Calculated properties

V_O defect in the interface region of Si$_4$O$_5$N$_2$ on Si(001), depth in a-Si$_4$O$_5$N$_2$ = 0.6 Å, relative to interface 1 by HSE06 hybrid DFT (remark: one site in one model; shallow levels aren't counted) => stable defect charge state q from VBM to CBM of Si 0.00 e
θ-Al2O3 (C2/m), Cl migration by the vacancy mechanism, path: the lowest for long-range travel along one line, on O's site, paired with a vacancy of O, charge +1 by DD-r2SCAN (remark: not checked against measurements) => E$_{mig}$ 4.71 eV
thermal ALD of TiSi2 on Si/Ti-terminated C54-TiSi2(131) (axes a < b < c) from Ti(N(CH3)2)4, then Si2Cl6, then H2, doses: 10 Pa for 2 s then 100 Pa for 10 s then 100 Pa for 10 s, with 5 s purges by a mean-field microkinetic model on optB88-vdW//rev-vdW-DF2 (worse than guessing on published processes) (remark: this model missed its lab check; the model has no sink for the precursor's carbon, so any that stays limits growth; saturation is unsure, as dense layers rebuild the surface; self-limited growth, off the film's composition, with solid TiN favoured) => net GPC (Si, 400 °C) 0.00 atoms/nm², net GPC (Ti, 400 °C) 1.2 atoms/nm²
wurtzite aluminum nitride, Tc substituting for Al, spin state with total moment 2 μB for defect charge +2 and 1 μB for defect charge +1 by HSE06 hybrid DFT (remark: such barriers missed their lab check, and real ones can be far lower) => classical barrier for hole capture at charge state +1 (configuration-coordinate diagram) 0.54 eV, hole capture barrier from Marcus theory (initial charge state +1) 0.48 eV
Co atom inserted into amorphous Na$_2$Si$_2$O$_5$, averaged over the lowest-energy site in each cell by DD-PBE0 on r2SCAN geometries (remark: not checked against measurements; a learned potential made the glass) => triple donor level (+2/+3) above E$_v$ 1.26 eV, double donor level (+1/+2) above E$_v$ 5.49 eV, transition level (−1/+1) above E$_v$ 6.23 eV
tetragonal MoSi$_2$ (molybdenum disilicide) (I4/mmm), unsupported 1.19-nm-thick nanosheet with (101) faces, made, 12-atomic-layer slab, Si-terminated on both sides, unrelaxed spacing of 0.99 Å to the subsurface Mo layer, ordered F adlayer (7.4 atoms/nm²) on the top surface, T = 300 K, transport along [010], projected onto atomic spheres by r2SCAN meta-GGA => ballistic conductance projected onto layer 12 from the top (Si), normalised to the total 8.6 %
Ag at the [1$\bar{2}$10](20$\bar{2}$1) STGB in hcp Ru (tilt axis [1$\bar{2}$10], boundary plane (20$\bar{2}$1)), solute swapped for a Ru atom 2.2 Å from the plane of the boundary, one per 0.72 nm² of boundary area by r2SCAN meta-GGA (remark: this method missed its lab check) => solute binding energy relative to a substitutional site in bulk Ru, negative if bound -0.28 eV
molybdenum interstitial embedded in the layer of an unsupported 2H-WS$_2$ monolayer by rev-vdW-DF2 (remark: the same atoms are lower as another defect; not checked against measurements) => binding energy of the free neutral atom to the sheet (positive if bound) 1.71 eV
reaction ScCp3* + H* → ScCp2* + CpH* on Sc/Si-terminated ScSi(010) (axes c < a < b) by harmonic transition-state theory on rev-vdW-DF2 (remark: this method missed its lab check on barriers; an adsorbate's ring lies on the surface, and has nearly left its metal; the barrier may be far too high, as the path may not begin at the reactant's lowest pose; only an estimate, as no saddle converged) => common logarithm of the rate constant of the forward reaction in s⁻¹ per site, at 200 °C and unit coverages 4.6, common logarithm of the rate constant of the forward reaction in s⁻¹ per site, at 300 °C and unit coverages 6.2, common logarithm of the rate constant of the forward reaction in s⁻¹ per site, at 400 °C and unit coverages 7.3
a-SnO$_2$, reaction Sn-O + H2 → Sn-H + H-O of one molecule with one Sn-O bond, single 2.05 Å bond picked for low TS energy, attacked Sn 5-fold coordinated by O, leaving O 3-fold coordinated by Sn with its other bonds at 102° and 131° to this one by r2SCAN+rVV10 (remark: a learned potential made the glass; other bonds change too; reducing the cations instead may be far more favourable; the attacked bond doesn't fully break) => reaction-energy zero-point correction ΔZPE (free gas and pristine glass as reference) 0.16 eV
CF$_3$C(O)CC(CF$_3$)O* → CF$_2$C(O)CC(CF$_3$)O* + F* step on the (101) face of Al/Cu-terminated θ-CuAl$_2$ by harmonic transition-state theory on rev-vdW-DF2 (remark: this method missed its lab check on barriers) => log₁₀ of the forward rate constant k$_f$ (s⁻¹) at 200 °C 10.5, log₁₀ of the forward rate constant k$_f$ (s⁻¹) at 300 °C 10.9, log₁₀ of the forward rate constant k$_f$ (s⁻¹) at 400 °C 11.2, log10 k$_b$ (s⁻¹ per site, unit coverages) at 300 °C -2.4
bare α-quartz SiO2(0001), closed by siloxane bridges, Al atom (bonded to 3 Cl, and to O of the surface) of intact adsorbed AlCl3, coverage 0.70 per nm² by PBEsol ΔSCF on r2SCAN+rVV10 geometries (remark: its lab check passed, but had no case like this; its calibration, in a metal, may not carry over) => Al 2p3/2 binding energy (referenced to the vacuum level of the adsorbate-free surface, calibrated to one measured line) 80.55 eV
Mo(110), with half a layer of O in threefold hollows (2×1), C atom (bonded to H, 2 C and Ru; one of 4 alike) of intact adsorbed tricarbonyl(1,3-cyclohexadiene)ruthenium, coverage 0.89 per nm² by r2SCAN+rVV10 (remark: a bond of the surface opens) => vertical distance above the highest heavy atom of the adsorbate-free surface 3.4 Å
TiTaN2 (I41/amd), Fe migration by the interstitial mechanism, an ordered alloy by optB86b-vdW on r2SCAN geometries (remark: not checked against measurements) => energy barrier for migration parallel to [010] 0.63 eV, migration barrier in all three dimensions 0.65 eV, transition-state solution energy of Fe, highest saddle, vs. elemental bulk Fe 6.18 eV
wurtzite-phase Al$_{0.67}$Sc$_{0.33}$N(0001) layer between two molybdenum (110) contacts held at the same potential, 8 cation planes thick, ordered alloy with zigzag chains of the rarer cation, bcc Mo strained to fit the film, abrupt single-domain model, with 1 N removed and 1 O added for each outermost cation at its top interface, polarized toward the top interface by r2SCAN+rVV10 (remark: not checked against measurements; includes any change in the interface's reconstruction) => ΔE relative to the stoichiometric interface, N$_2$ and O$_2$ references at 0 K, uncorrected -2.76 eV per N replaced
amorphous Ga-Zn oxide (Ga:Zn = 1:5), O atom (bonded to 1 Ga and 3 Zn; 2.85 Å from the defect) at interstitial H (charge -1; as H on metal; nearest metals Zn at 1.6 Å, Ga at 2.6 Å, Zn at 2.7 Å, Zn at 3.0 Å and Ga at 3.0 Å) by HSE06 on r2SCAN geometries (remark: such values missed their lab check; a learned potential made the glass; usually not the lowest form at this charge; includes a lasting rearrangement of the glass) => ¹⁷O quadrupolar coupling constant C_Q 3.01 MHz
N at the coincidence interface of Cu(111) with N-terminated wurtzite AlN(000-1), most stable interstitial site, one solute atom per 0.72 nm², matched at 13:9 surface cells, rotated by 13.9°, AlN strained by -2.2% and -2.2% by r2SCAN meta-GGA (remark: not checked against measurements; an idealized interface, with no sites tried inside the AlN; the cell's two interfaces act on each other across the thin layer) => impurity segregation energy, bulk Cu interstitial site as zero (negative = exothermic segregation) -0.55 eV
ferroelectric orthorhombic hafnium dioxide, pair made of Sc substituting for Hf and Si substituting for Hf, charge 0, spin 1/2, about C1 symmetry, nucleus: Hf with 7 O at 2.05 to 2.37 Å, 3.57 Å from the atom with the most spin by PBEsol on HSE06 geometries (remark: a lower, rearranged state exists; the electron may be partly the host's own) => Voronoi atomic spin population ρ -0.001 electrons
gold (111) surface, bare before adsorption, with 4.6 × 10¹⁴ F atoms/cm² adsorbed, reaction 1/2 F2(g) → F(surface), simulation cell with a 0.87 nm² cross-section parallel to the surface by RPBE//r2SCAN+rVV10 (remark: r2SCAN+rVV10 missed its lab check) => average ΔE of reaction over the coverage range from zero to the present coverage -1.29 eV, mean energy change of the reaction on going from 3.4 nm⁻² to this coverage -1.21 eV
zinc-blende GaP (F-43m), Zn on Ga's site next to interstitial H, charge -1, spin 1/2, about Cs symmetry, nucleus: H with 1 P at 1.51 Å, part of the defect, 4.08 Å from the atom with the most spin by HSE06 hybrid DFT (remark: this charge is never the stable one) => ¹H principal hyperfine coupling constant (smallest in magnitude) 404 MHz, intermediate-magnitude principal value of the ¹H hyperfine tensor 405 MHz, ¹H principal hyperfine coupling constant (largest in magnitude) 406 MHz
CH$_2$CCH(ads) → CH$_2$(ads) + CHC(ads) on mixed-terminated (Hf/N) HfN(100) by harmonic transition-state theory on rev-vdW-DF2 (remark: this method missed its lab check on barriers) => log₁₀ of the forward rate constant k$_f$ (s⁻¹) at 200 °C -1.1, log₁₀ of the forward rate constant k$_f$ (s⁻¹) at 300 °C 1.3, log₁₀ of the forward rate constant k$_f$ (s⁻¹) at 400 °C 2.9, log10 k$_b$ (s⁻¹ per site, unit coverages) at 300 °C 8.9
amorphous InGaO_x (In/Ga = 1/2), In atom (bonded to 5 O; 3.35 Å from the defect) at an O vacancy (charge 0; the missing O was bonded to 2 Ga; nearest metals Ga at 1.6 Å, Ga at 1.7 Å, Ga at 2.6 Å, In at 3.3 Å and In at 3.5 Å) by r2SCAN meta-GGA (remark: such values missed their lab check, which had only other elements; a learned potential made the glass) => ¹¹⁵In NQCC (C_Q) 253 MHz, EFG asymmetry parameter η 0.64
amorphous phase of In-Ga-Zn-O with 1:3:6 cation stoichiometry, Zn atom (bonded to 5 O; 3.64 Å from the defect) at an O vacancy (charge 0; the missing O was bonded to 1 Ga and 3 Zn; nearest metals Zn at 1.7 Å, Zn at 1.7 Å, Zn at 1.9 Å, Ga at 2.1 Å and Ga at 3.3 Å) by LAK on r2SCAN geometries (remark: such values missed their lab check; a learned potential made the glass) => zinc-67 quadrupolar coupling C_Q -31.3 MHz
atomic N on the Si-terminated IrSi(011) surface, axes b < a < c, the most weakly bound atom of an adsorbed layer of 5.1 N atoms/nm² (4 per cell), with the others left on the surface, most stable site by rev-vdW-DF2 (remark: the layer reconstructs the surface, and other reconstructions may be lower; metastable, as a structure with two adatoms bonded lies lower) => N vibrational frequency (lowest of three modes, frozen lattice) 424 1/cm, vibrational wavenumber of N in the frozen host (intermediate mode of three) 462 1/cm, wavenumber ν̃ of the highest of three localised nitrogen vibrations in a static lattice 619 1/cm
gas-phase HF activation by Ru(C$_6$H$_6$) through oxidative addition to yield RuH(C$_6$H$_6$)F by ωB97M-V on a saddle from the learned potential OrbMol-v2 (remark: not checked against measurements; DFT didn't confirm this saddle) => relative electronic energy ΔE of the singlet TS (separated reactants as zero) 45.3 kJ/mol
alpha-quartz GeO2 (P3121), Cd on Ge's site, with the pure elements as reservoirs by HSE06 hybrid DFT (remark: not checked against measurements) => E$_f$(q = -2, E$_F$ = E$_{VBM}$) 12.73 eV
the aqueous conversion of [Zr(C8H4O4)(OH)2(H2O)3] (capped octahedral, singlet, ligand bound by 2 carboxyl O) to [Zr(C8H4O4)(OH)2(H2O)2] (octahedral, singlet, ligand bound by 2 carboxyl O), balanced by liquid water; ligand, in any protonation state: phthalate by ωB97M-V/SMD//B3LYP-D4 with no outer waters (remark: not checked against measurements) => change in standard Gibbs free energy at 25 °C -5.0 kJ/mol
wurtzite gallium(III) nitride (P6$_3$mc), pair made of Be substituting for Ga and In substituting for Ga, charge -1, atom: N with 1 Be at 1.78 Å, 2 Ga at 1.92 to 1.93 Å and 1 In at 2.09 Å, 1.8 Å from the defect by r2SCAN meta-GGA => net Bader charge on N in the ground state -1.71 e, change in N Bader charge relative to the perfect crystal -0.10 e
As on Ga's site near the interface of Al2O3 on As-terminated GaAs(001), 5.2 Å into the GaAs from interface 2, the lower As-terminated (001) face of GaAs against Al2O3, at a site bonded to 4 As, Fermi level at the VBM of GaAs, against grey As and α-Ga by HISS (remark: one site in one model; a hybrid's energy for a metal is a doubtful reference; not checked against measurements) => E$_{form}$(q = +2) 1.31 eV, E$_{form}$(q = +1) 1.82 eV, E$_{form}$(q = 0) 2.68 eV
zinc-blende gallium antimonide, vacancy on the Ga sublattice, net charge -3 e by r2SCAN meta-GGA => average Bader charge of 4 Sb atoms 2.3 Å from the defect center -0.20 e, average Bader charge of 12 Ga atoms 4.2 Å from the defect center 0.28 e
Si(100)-(2×1), with one I on each dimer atom, etch step (*Si)2(*SiI)SiI + HI(g) → (*Si)2SiI2 + *SiHI (HI breaking the Si-Si dimer bond), 1.18 nm² cell by HSE06-D3(BJ)//r2SCAN+rVV10 (remark: r2SCAN+rVV10 missed its lab check on barriers; a lower path may exist; includes the strain of a crowded layer) => reverse reaction barrier 0.84 eV
aqueous cleavage of the Si-O bond of SiF2-O in the ring SiF2O(SiH2O) (a cluster model of strained SiO2) by F⁻, microsolvated by 3 extra waters, 1 mol/L etchant, associative route by ωB97M-V/SMD//B3LYP-D4 (remark: this method missed its lab check; the change with temperature is unreliable; rough, as its top isn't a saddle) => Gibbs free energy of activation ΔG‡ at 80 °C for the greatest climb from the reactants or any previously reached minimum 43.7 kJ/mol, log10 of the Eyring rate constant per bond (s⁻¹) at 80 °C and 1 M etchant 6.4